First-principles data

Q: What does r²SCAN give for a (11-20)-oriented surface of RbSnInCl6 [No. 149] (14.1 Å thick film)?
A: The γ_surf is 0.08 J m⁻².

Task: estimate the HISS result for CsRbZn2P2 [P-3m1].
Answer: calculated smallest valence-to-conduction band gap at the same k-point 1.725 eV and orientationally averaged effective hole mass (harmonic average) 0.243 mₑ

Task: estimate the GGA-PBEsol result for In substituting for Pt in Ba4PtO6 [R-3c] (1 in 4) (remark: doubtful: the moment doesn't fit the electron count, so bands are partly filled on this k-mesh).
Answer: total magnetization of the cell 0.664 Bohr magnetons and highest spin magnetic moment among all atomic sites 0.088 Bohr magnetons

Task: estimate the HSE06+D3(BJ) result for In2Ga2TeSe2S [No. 6].
Answer: calculated E_g 1.26 eV